Computed values

| compound | space group | system | functional | remark | result |
|---|---|---|---|---|---|
| W/1T-PtS2 monolayer with one upper-face S monovacancy (one W atom, no substrate) | - | - | r2SCAN+rVV10 | this method missed its lab check; a lower state that displaces an atom of the sheet isn't counted | Eb at the lowest-energy site, relative to the free atom (positive = bound) 5.83 eV; ΔE at the most stable site vs. bulk W 2.53 eV |
| Cu (copper) | No. 225 | Ag_Cu + C_i defect complex, 108-site cell, d_pair = 4.04 Å, 1 host neighbor in common, CN(C–Cu) = 6 | RPBE on rescaled r2SCAN geometries | not checked against measurements | binding energy (positive for attraction) 0.012 eV |
| one Ti atom on free-standing monolayer 1H-MoS2 with Re in place of one Mo | - | - | HSE06+rVV10 on r2SCAN+rVV10 geometries | the same calculation in r2SCAN+rVV10 missed its lab check; a lower state that displaces an atom of the sheet isn't counted | Eb at the lowest-energy site, relative to the free atom (positive = bound) 2.74 eV; relative energy of the deepest site (zero: adatom on pristine sheet) -0.52 eV |
| Cd adatom on freestanding O-doped divacancy graphene with 4 O atoms substituted at the vacancy edge | - | - | rev-vdW-DF2 on r2SCAN+rVV10 geometries | the same calculation in r2SCAN+rVV10 missed its lab check | Eb at the lowest-energy site, relative to the free atom (positive = bound) 0.14 eV; ΔETS for atom permeation, referenced to the gas-phase atom 2.77 eV; relative energy of the deepest site (zero: adatom on pristine sheet) 0.00 eV; energy at the through-sheet saddle point with respect to an adatom on the defect-free sheet 2.91 eV |
| one K atom on free-standing monolayer 1H-WS2 with two neighbouring empty S columns | - | - | HSE06+rVV10 on r2SCAN+rVV10 geometries | the same calculation in r2SCAN+rVV10 missed its lab check | Eb at the lowest-energy site, relative to the free atom (positive = bound) 3.07 eV; ΔETS for atom permeation, referenced to the gas-phase atom 2.34 eV; relative energy of the deepest site (zero: adatom on pristine sheet) -1.67 eV; energy at the through-sheet saddle point with respect to an adatom on the defect-free sheet 3.74 eV |
| one Fe atom on a free-standing 1H-MoS2 sheet with a MoS3 vacancy complex cut from the top side, three S neighbours of the missing Mo being absent | - | - | r2SCAN+rVV10 | this method missed its lab check | Eb at the lowest-energy site, relative to the free atom (positive = bound) 5.45 eV; ΔE at the most stable site vs. bulk Fe -0.57 eV; relative energy of the deepest site (zero: adatom on pristine sheet) -3.38 eV |
| isolated Pd atom on suspended defect-free single-layer 2H-MoS2, strained 2% biaxially in tension | - | - | HSE06+rVV10 on r2SCAN+rVV10 geometries | the same calculation in r2SCAN+rVV10 missed its lab check | Eb at the lowest-energy site, relative to the free atom (positive = bound) 2.27 eV; ΔETS for atom permeation, referenced to the gas-phase atom 1.55 eV |
| lone Na atom on free-standing graphene with a N–O alternately co-doped double vacancy (4 rim atoms substituted) | - | - | HSE06+rVV10 on r2SCAN+rVV10 geometries | the same calculation in r2SCAN+rVV10 missed its lab check | Eb at the lowest-energy site, relative to the free atom (positive = bound) 2.63 eV; ΔETS for atom permeation, referenced to the gas-phase atom -1.59 eV; relative energy of the deepest site (zero: adatom on pristine sheet) -1.83 eV; energy at the through-sheet saddle point with respect to an adatom on the defect-free sheet -0.79 eV |
| isolated Br atom on suspended pristine monolayer h-BN | - | - | RPBE-D3(0) on r2SCAN+rVV10 geometries | barely checked against measurements | Eb (most stable site, vs. free atom, positive when bound) 0.48 eV; energy relative to ½ Br2 (at its deepest site) 0.64 eV |
| lone V atom on a substrate-free pristine GaS single layer | - | - | RPBE on r2SCAN+rVV10 geometries | the same calculation in r2SCAN+rVV10 missed its lab check | Eb at the lowest-energy site, relative to the free atom (positive = bound) 1.87 eV; ΔETS for atom permeation, referenced to the gas-phase atom -0.40 eV |
| one Au atom on free-standing intact monolayer h-BN under 4% biaxial tension | - | - | r2SCAN+rVV10 | this method missed its lab check | Eb at the lowest-energy site, relative to the free atom (positive = bound) 0.62 eV; ΔETS for atom permeation, referenced to the gas-phase atom 6.40 eV; ΔE at the most stable site vs. bulk Au 3.19 eV; energy change on moving one Au atom from the bulk to the transition state for crossing the sheet 10.21 eV |
| one V atom on free-standing pristine hexagonal bilayer SiO2 | - | - | RPBE on r2SCAN+rVV10 geometries | the same calculation in r2SCAN+rVV10 missed its lab check | Eb at the lowest-energy site, relative to the free atom (positive = bound) -0.02 eV; ΔETS for atom permeation, referenced to the gas-phase atom 0.82 eV |
| one Na atom on free-standing monolayer 1H-MoSe2 with two neighbouring empty Se columns | - | - | RPBE on r2SCAN+rVV10 geometries | the same calculation in r2SCAN+rVV10 missed its lab check | Eb at the lowest-energy site, relative to the free atom (positive = bound) 2.12 eV; ΔETS for atom permeation, referenced to the gas-phase atom 0.14 eV; relative energy of the deepest site (zero: adatom on pristine sheet) -1.57 eV; energy at the through-sheet saddle point with respect to an adatom on the defect-free sheet 0.69 eV |
| one P atom on free-standing monolayer h-BN with a divacancy | - | - | r2SCAN+rVV10 | barely checked against measurements | Eb (most stable site, vs. free atom, positive when bound) 7.43 eV; energy relative to an adatom on the pristine sheet (at its deepest site) -7.30 eV |
| one Co atom on free-standing intact monolayer h-BN under 6% biaxial tension | - | - | rev-vdW-DF2 on r2SCAN+rVV10 geometries | the same calculation in r2SCAN+rVV10 missed its lab check | Eb at the lowest-energy site, relative to the free atom (positive = bound) 0.79 eV; ΔETS for atom permeation, referenced to the gas-phase atom 0.91 eV |
| single aluminum adatom on a suspended pristine graphene membrane | - | - | r2SCAN+rVV10 | this method missed its lab check; may not be converged | Eb at the lowest-energy site, relative to the free atom (positive = bound) 1.07 eV; ΔETS for atom permeation, referenced to the gas-phase atom 7.43 eV; ΔE at the most stable site vs. bulk Al 2.66 eV; energy change on moving one Al atom from the bulk to the transition state for crossing the sheet 11.16 eV |